## cubic CuNiMgSb [F-43m]
r2SCAN meta-GGA results
net spin moment: 0.00 Bohr magnetons per atom

## tetragonal In<sub>2</sub>AuLiTe<sub>4</sub> [I-4]
r2SCAN meta-GGA results
net spin moment: 0.00 Bohr magnetons per atom

## rhombohedral Rh<sub>3</sub>Lu<sub>2</sub>Ge [R-3m]
r2SCAN meta-GGA results
net spin moment: 0.00 Bohr magnetons per atom

## monoclinic NbLu<sub>2</sub>NaO<sub>6</sub> [P2<sub>1</sub>]
HSE06 hybrid DFT results
net spin moment: 0.00 Bohr magnetons per atom